Cs<sub>2</sub>Cd<sub>2</sub>I<sub>5</sub>Br (I4/mmm, #139) by LDA (remark: doubtful: the cell and its end members may not have kept one structure) -> alloy formation enthalpy from the Pm-3m parent compounds CsCdBr<sub>3</sub> and CsCdI<sub>3</sub> 5.670 meV atom⁻¹